First-principles data

Task: estimate the r²SCAN result for Hf₃Zr₃VBi₂ (space group P-62m).
Answer: Hf–V nearest-neighbor distance 2.65 Å, Zr–V nearest-neighbor distance 3.05 Å and Hf–Bi nearest-neighbor distance 3.06 Å